Simulation summary

gas-phase dissociation NiH(dmamp)⁺ → Ni(dmamp) + H⁺, dmamp: 1-dimethylamino-2-methyl-2-propoxo
functional: ωB97M-V//ωB97X-D3(BJ)
remark: not checked against measurements
D(0 K): 8.35 eV

the gas-phase dissociation GaCl2(iPr-amd)⁺ → GaCl2⁺ + iPr-amd, iPr-amd: N,N'-diisopropylacetamidinato
functional: ωB97M-V//ωB97X-D3(BJ)
remark: not checked against measurements
D(0 K): 4.40 eV

gas-phase dissociation VCp(OH)⁺ → VCp + OH⁺
functional: ωB97M-V//ωB97X-D3(BJ)
remark: not checked against measurements
D(0 K): 11.54 eV

bond cleavage in isolated Co(CF3)(CO)4⁻ giving Co(CO)4⁻ + CF3
functional: ωB97M-V//ωB97X-D3(BJ)
remark: not checked against measurements; far from the other functionals; the double hybrid and the other functionals disagree
D(0 K): 1.05 eV

gas-phase dissociation La(vinyl)3⁻ → La(vinyl)2 + C2H3⁻
functional: ωB97M-V//ωB97X-D3(BJ)
remark: not checked against measurements
D(0 K): 3.06 eV

gas-phase dissociation MgCp(NHtBu)⁻ → MgCp⁻ + NHtBu
functional: ωB97M-V//ωB97X-D3(BJ)
remark: not checked against measurements; the ion is at best metastable
D(0 K): 2.20 eV

gas-phase dissociation Ge(OH)(iPr-amd)⁺ → Ge(OH)⁺ + iPr-amd, iPr-amd: N,N'-diisopropylacetamidinato
functional: ωB97M-V//ωB97X-D3(BJ)
remark: not checked against measurements
D(0 K): 3.15 eV

gas-phase dissociation Sn(OH)(iPr-amd)⁻ → Sn(iPr-amd) + OH⁻, iPr-amd: N,N'-diisopropylacetamidinato
functional: ωB97M-V//ωB97X-D3(BJ)
remark: not checked against measurements; the ion is at best metastable; a dipole-bound anion wouldn't show in this basis
D(0 K): 2.18 eV

gas-phase dissociation Te(NH2)(OtBu)⁺ → Te(NH2) + OtBu⁺ (rearranged)
functional: ωB97M-V//ωB97X-D3(BJ)
remark: not checked against measurements
D(0 K): 0.58 eV